Relaxed structures from a DFT study of these cases:
- bulk wurtzite Al0.67Sc0.33N; ordered alloy with zigzag chains of the rarer cation, stress-free
- bulk rock-salt TiN; stress-free
- a shorted capacitor of wurtzite Al0.67Sc0.33N (0001) between Ti-ended TiN(111) electrodes; 8 cation planes thick, ordered alloy with zigzag chains of the rarer cation, rock-salt TiN strained to fit the film, abrupt single-domain model

They can include metastable forms, forms that only their symmetry keeps from distorting, and reference structures, such as a clean host or a free molecule. Many lattices were held, and may come from another functional. Learned potentials proposed many of the starting structures, and made any amorphous part.

A periodic stack of film and electrode (32 Al, 72 N, 16 Sc and 32 Ti atoms), relaxed in r2SCAN+rVV10 with its third lattice vector free:
152
Lattice="5.6364 0 0 0 9.8101 0 0.1364 -4.894 30.1635" pbc="T T T"
N 2.943 1.866 1.791
N 0.125 3.083 1.79
N 0.119 6.765 1.807
N 2.938 7.997 1.809
N 5.472 0.02 2.117
N 2.656 4.927 2.14
Sc 1.957 0.026 2.282
Sc 4.781 4.924 2.289
Al 4.688 1.711 2.482
Al 1.868 3.231 2.488
Al 1.867 6.622 2.494
Al 4.685 8.142 2.489
N 4.603 1.825 4.338
N 1.783 3.124 4.342
N 1.785 6.728 4.348
N 4.605 8.033 4.346
N 2.048 0.023 4.465
N 4.868 4.927 4.469
Sc 5.59 0.024 4.803
Sc 2.773 4.926 4.801
Al 2.83 1.691 4.948
Al 2.83 8.164 4.95
Al 5.648 3.258 4.952
Al 5.648 6.596 4.953
N 2.902 1.798 6.82
N 0.083 3.153 6.825
N 0.082 6.699 6.827
N 2.9 8.057 6.822
N 5.493 0.022 6.965
N 2.678 4.927 6.971
Sc 1.932 0.023 7.349
Al 4.686 1.694 7.416
Al 1.87 3.254 7.418
Sc 4.75 4.926 7.361
Al 1.87 6.599 7.418
Al 4.685 8.16 7.415
N 4.612 1.794 9.295
N 1.797 3.154 9.301
N 1.797 6.698 9.301
N 4.612 8.058 9.295
N 2.018 0.021 9.485
N 4.83 4.925 9.511
Sc 5.573 0.021 9.855
Al 2.832 1.698 9.908
Al 5.649 3.237 9.904
Sc 2.747 4.925 9.866
Al 5.649 6.614 9.904
Al 2.832 8.154 9.907
N 2.907 -1.756 11.783
N 2.908 1.795 11.783
N 0.092 3.135 11.777
N 0.091 6.712 11.776
N 5.497 0.019 11.999
N 2.68 4.923 12.045
Sc 4.795 4.923 12.311
Al 4.682 -1.668 12.412
Sc 1.954 0.019 12.357
Al 4.682 1.705 12.412
Al 1.858 3.217 12.403
Al 1.858 6.629 12.4
N 4.597 -1.787 14.276
N 4.596 1.82 14.276
N 1.772 3.136 14.275
N 1.773 6.707 14.272
N 2.039 0.017 14.509
N 4.834 4.921 14.471
Sc 2.746 4.922 14.66
Sc 5.551 0.018 14.8
Al 2.832 -1.685 14.922
Al 2.833 1.717 14.927
Al 5.639 3.238 14.925
Al 5.641 6.602 14.921
N 2.91 -1.842 16.785
N 2.911 1.867 16.792
N 0.097 3.132 16.798
N 0.1 6.704 16.793
N 5.412 0.017 16.868
Sc 1.91 0.012 17.331
Al 4.686 -1.65 17.429
Sc 4.825 4.921 17.448
Al 4.685 1.679 17.45
Al 1.836 3.219 17.543
Al 1.839 6.612 17.54
Ti 4.722 0.012 19.892
Ti 0.439 -2.497 19.989
Ti 3.28 -2.461 19.975
Ti 0.44 2.51 20.019
Ti 3.285 2.478 20.001
Ti 1.897 4.92 19.961
Ti 1.88 0.013 20.093
Ti 4.689 4.917 20.205
N 4.689 -1.675 21.135
N 1.863 -1.658 21.167
N 3.319 0.838 21.167
N 0.439 0.851 21.172
N 1.873 3.344 21.214
N 4.68 3.271 21.303
N 0.483 5.733 21.281
N 3.264 5.751 21.272
Ti 0.403 -0.845 22.341
Ti 3.338 -0.849 22.338
Ti 1.875 1.727 22.367
Ti 4.689 -3.262 22.544
Ti 1.872 -3.23 22.532
Ti 4.69 1.615 22.543
Ti 0.468 4.114 22.538
Ti 3.272 4.118 22.534
N 1.874 0.01 23.184
N 0.475 -2.395 23.84
N 3.262 -2.4 23.848
N 4.687 0.01 23.821
N 0.475 2.431 23.84
N 3.264 2.434 23.832
N 1.869 4.924 23.838
N 4.687 4.922 23.844
N 1.872 0.03 24.484
Ti 0.461 -4.079 25.148
Ti 4.688 -1.58 25.127
Ti 1.87 3.261 25.14
Ti 4.681 3.289 25.131
Ti 3.273 5.725 25.147
Ti 1.861 -1.677 25.321
Ti 0.391 0.858 25.338
Ti 3.344 0.869 25.343
N 4.676 -3.252 26.372
N 0.461 4.127 26.382
N 3.262 4.09 26.4
N 1.885 -3.311 26.476
N 0.427 -0.821 26.509
N 3.293 -0.779 26.494
N 1.858 1.678 26.476
N 4.704 1.702 26.56
Ti 0.434 -2.479 27.633
Ti 3.303 -2.39 27.642
Ti 4.674 4.919 27.573
Ti 1.856 0.034 27.664
Ti 3.275 2.482 27.653
Ti 0.466 2.57 27.659
Ti 1.88 4.911 27.653
Ti 4.695 0.006 27.773
N 4.658 -3.106 29.276
N 1.838 -1.77 29.265
N 1.85 1.817 29.321
N 4.658 3.15 29.283
N 4.913 0.033 29.941
N 2.093 4.934 29.93
Sc 5.667 -4.877 30.107
Al 2.909 -3.22 30.108
Al 5.724 -1.644 30.107
Sc 2.835 0.027 30.149
Al 5.736 1.699 30.124
Al 2.906 3.271 30.127
